First-principles data

With PET-OMAD-S (machine-learned potential), we obtain for Pt5Ag6 (space group C2/m) an energy of formation of 0.02 eV per atom.
With PBEsol, we obtain for Sr₂Te₅Se (space group Cmm2) a volume of 30.6 Å³ per atom.
With r²SCAN, we obtain for a (100)-oriented BiSn₂Ga₂ surface (space group P4/mbm) (12.8 Å film) a mean distance to the nearest neighbour of 2.979 Å, a distance between the film's outermost nuclei of 10.29 Å and a shortest distance between two atoms of 2.637 Å.
With HISS, we obtain for a neutral Fe_Pt center (next to 4 Fe, 4 Ni and 4 Pt) in Ni₃Pt₃Fe₂ (space group I4₁22) (32-atom cell) a density of states within about 0.4 eV of the Fermi level of 0.259 states/eV per atom, a spin polarisation near the Fermi level of -30.92 %, a net spin moment of the cell of 45.36 μB and a largest spin moment on one atom of 3.586 μB.
Calculations on a (001)-oriented FeSc₂C₂ surface (space group C2/m) (10.8 Å film) with HSE06 yield a density of states within about 0.2 eV of the Fermi level of 0.286 states/eV per atom, a spin polarisation near the Fermi level of 0.97 % and a largest spin moment on one atom of 2.322 μB.
With r2SCAN+rVV10, we obtain for CoBaTe₂O₈ (space group C2/m) a calculated band gap of 0.39 eV.
Calculations on S substituting for I (site 1 of 3) in CsBe2I5 (space group C2) (1 in 20) with HSE06 yield a calculated widest gap near the Fermi level of 3.826 eV, a calculated gap between filled and empty levels of 1.253 eV, a net spin moment of the cell of 1 μB and a largest spin moment on one atom of 0.448 μB.
With PBEsol, we obtain for a neutral v_Sc center in Co₂Sc (space group Fd-3m) (24-atom cell) a density of states within about 0.4 eV of the Fermi level of 1.283 states/eV per atom, a spin polarisation near the Fermi level of -38.02 %, a net spin moment of the cell of 11.75 μB and a largest spin moment on one atom of 1.033 μB.
Calculations on Pb substituting for Ag in Mg8LaAg4 (space group I4/mmm) (12.5% Pb) with r²SCAN yield a density of states within about 0.4 eV of the Fermi level of 0.440 states/eV per atom.
Calculations on a F_O center in RuSrTeO₆ (space group P312) (1 in 18) with WC yield a net spin moment of the cell of 4.999 μB and a largest spin moment on one atom of 1.202 μB.
With r2SCAN+rVV10, we obtain for a Sb_Cr center (site 1 of 2) in Cr₃C₂ (space group Cmcm) (1 in 18) a substitution energy of 6.22 eV.
With HISS, we obtain for VLuO₄ (space group Cmcm) a calculated widest gap near the Fermi level of 5.591 eV and a calculated gap between filled and empty levels of 5.591 eV. When VLuO4 (I41/amd) is measured, the band gap is 3.8 eV (single crystal).
Calculations on SnMo₃Nb₃Ge (space group R3) with HSE12 yield a density of states within about 0.4 eV of the Fermi level of 0.291 states/eV per atom.
Calculations on the (110) surface of Zr2TiNi (space group P4mm) (8.7 Å film) with AM05 yield a density of states within about 0.2 eV of the Fermi level of 1.123 states/eV per atom.
Calculations on a (100)-oriented film of Nb₂CuO₆ (about 11 Å thick (on the ordered crystal's own axes), with S for the outermost O) with r²SCAN yield a net moment of 0.11 μB per atom.
Calculations on Al₃La₁₂Mg (space group P4/mmm) with HSE06 yield a density of states within about 0.4 eV of the Fermi level of 1.014 states/eV per atom.
With r²SCAN, we obtain for GaIn₆N₇ (space group Imm2) a calculated gap between filled and empty levels of 0.027 eV.
Calculations on CuAu₃Hf₂ (space group P4mm) with r2SCAN+rVV10 yield a volume of 17.3 Å³ per atom.
Calculations on orthorhombic MgSiN₂ with HSE06 yield a calculated widest gap near the Fermi level of 5.555 eV and a calculated gap between filled and empty levels of 5.555 eV. As measured, it has a band gap of 5.6 eV (X-ray emission and absorption).
With rev-vdW-DF2, we obtain for SnGeS₂Se₂ (space group P1) (remark: doubtful) a hole mass (harmonic mean over directions) of 0.566 m_e.
Calculations on a neutral Ga-on-In antisite (site 1 of 2) in In2GaAs3 (space group P21) (24-atom cell, from the pure elements) with mBEEF (remark: doubtful: it includes the strain energy of another functional's geometry) yield a defect formation energy of -0.01 eV.
With PBEsol, we obtain for a Cd_Na center (site 2 of 2) in α-VNaO₃ (1 in 8) a net spin moment of the cell of 1 μB and a largest spin moment on one atom of 0.198 μB.
With PBEsol, we obtain for Ti₂Si (space group I4/mcm) a volume of 15.1 Å³ per atom.
Calculations on TaVMo2O11 (space group R3m) with r2SCAN+D3(BJ) yield a mean electron mass of 0.84 electron masses.